Relaxed structures from a DFT study of interstitial H in amorphous Sn-Zn oxide (Sn:Zn = 1:1)

They can include metastable forms and reference structures, such as a clean host or a free molecule. Learned potentials proposed many of the starting structures, and made any amorphous part.

A periodic cell (HO93Sn31Zn31, charge -1), relaxed in HSE06:
156
Lattice="12.4516 0 0 0 12.4516 0 0 0 12.4516" pbc="T T T"
O 4.619 7.154 0.055
O 7.144 4.831 0.232
Zn 8.881 7.8 0.274
Sn 4.14 11.915 0.343
O 2.043 3.998 0.41
Zn 5.572 9.01 0.449
Zn 11.944 8.348 0.519
Zn 2.221 9.63 0.483
O 10.263 9.167 0.591
O 6.15 11.23 0.62
O 3.664 1.425 0.765
O 10.109 6.311 0.832
O 9.326 3.22 0.877
Sn 5.826 5.97 1.17
O 7.068 7.707 1.151
O 11.898 4.438 1.357
O 0.418 6.834 1.421
O 7.187 1.522 1.506
Sn 0.658 2.857 1.483
O 0.837 0.766 1.567
O 4.614 4.326 1.603
Sn 7.777 11.84 1.632
O 9.723 12.026 2.131
O 3.54 11.618 2.207
O 2.481 8.952 2.317
O 8.198 9.89 2.318
O 5.39 9.432 2.39
Zn 2.817 0.955 2.512
Zn 1.987 7.116 2.477
Sn 10.275 9.999 2.469
O 12.271 10.286 2.512
Zn 8.792 3.872 2.628
Sn 11.289 6.176 2.587
O 2.155 2.876 2.924
O 5.862 6.569 3.061
Sn 6.944 8.44 3.104
Zn 0.272 12.075 3.071
Zn 10.333 1.153 3.183
O 11.874 2.496 3.153
O 10.8 8.038 3.153
O 6.949 3.974 3.32
O 2.929 5.759 3.393
Sn 6.749 1.877 3.54
O 4.733 2.048 3.499
O 9.925 5.044 3.476
Sn 3.865 10.046 3.491
O 7.089 12.288 3.509
Sn 3.817 3.93 3.588
O 8.827 2.186 3.884
Zn 0.827 9.302 3.942
O 8.108 7.168 4.183
O 1.696 0.47 4.311
O 12.281 5.628 4.342
H 5.594 11.815 4.28
O 11.327 0.067 4.38
Zn 11.256 3.95 4.428
Zn 0.91 2.208 4.498
O 9.736 10.091 4.508
Sn 6.798 5.601 4.626
O 4.486 8.377 4.649
O 2.338 10.375 4.66
O 4.734 11.627 4.7
Zn 7.973 11.079 4.832
O 1.526 7.685 4.873
Zn 9.806 7.99 4.853
O 6.859 9.512 4.889
O 4.839 5.1 4.994
Zn 3.83 1.111 5.069
Sn 3.387 6.736 5.113
O 3.253 2.987 5.426
O 6.788 1.822 5.577
O 12.431 10.191 5.572
Sn 10.785 11.304 5.833
Sn 8.559 2.675 5.899
O 7.98 4.586 5.915
O 10.506 2.98 5.969
Sn 1.494 11.654 5.963
O 0.646 3.222 6.053
Sn 0.31 6.587 6.131
O 2.141 5.589 6.263
O 10.945 7.462 6.3
Sn 5.816 8.638 6.343
O 6.544 6.723 6.426
O 8.874 11.888 6.44
O 3.046 0.314 6.663
O 4.063 7.358 6.928
Sn 2.43 3.8 7.038
O 12.217 12.393 6.958
O 4.517 9.834 7.216
Sn 4.699 11.786 7.339
Zn 8.444 5.703 7.377
Sn 11.737 3.461 7.525
Zn 0.017 9.581 7.532
O 10.414 9.966 7.457
O 1.815 10.469 7.538
Zn 2.861 8.763 7.613
Zn 6.65 1.039 7.741
O 12.225 5.369 7.659
Zn 5.181 5.998 7.732
O 8.287 2.099 7.794
O 1.026 7.863 7.806
O 7.207 9.406 7.782
Zn 10.342 8.03 8.108
O 4.08 4.451 8.153
O 9.866 4.572 8.24
Sn 8.77 10.935 8.277
O 1.212 3.201 8.508
O 8.668 7.156 8.484
Zn 11.722 0.526 8.742
O 5.181 1.862 8.689
O 10.954 2.345 8.992
O 7.311 12.036 9.145
O 3.636 11.563 9.188
Sn 8.995 3.139 9.344
Zn 1.652 11.344 9.28
O 7.032 4.234 9.372
Zn 11.183 5.667 9.41
O 5.606 6.997 9.445
O 10.161 12.012 9.355
Sn 7.415 8.338 9.536
O 0.186 9.978 9.587
Sn 5.133 3.544 9.667
O 11.431 7.546 9.724
O 3.086 8.482 9.716
Zn 3.966 0.882 9.875
Sn 0.928 8.061 9.939
O 8.958 9.71 9.891
O 0.857 0.533 9.975
Zn 4.199 10.017 10.22
Zn 1.264 2.602 10.315
Zn 10.885 10.365 10.449
O 3.26 2.554 10.577
Sn 3.946 6.806 10.636
O 6.163 9.634 10.593
O 1.965 6.389 10.677
Zn 7.528 5.534 10.767
O 8.52 1.912 10.892
O 9.229 4.496 10.851
O 4.435 4.884 11.042
Sn 6.826 11.477 11.001
Zn 9.763 0.372 11.129
O 11.942 4.947 11.071
O 7.895 7.32 11.142
O 5.138 0.037 11.155
O 5.734 2.741 11.583
O 11.282 11.803 11.833
O 0.952 8.685 11.86
Sn 0.545 0.234 12.02
O 0.203 2.225 11.985
O 2.158 11.574 12.092
O 8.384 11.889 12.109
Zn 1.011 5.537 12.183
O 4.014 9.94 12.184
Sn 7.538 2.814 12.434
Sn 3.877 3.259 12.432
Sn 10.491 4.594 12.364
